Calculated properties

r2SCAN run on rhombohedral Fe-Co-Ir compound Fe3Co2Ir3 [R-3m, No. 166] finished: mean atomic volume = 13.1 Å³ per atom